* gaseous SnHEt3⁺, doublet, cation of: triethylhydridotin: ωB97X-D3(BJ) maximum C-Sn-H angle 118 deg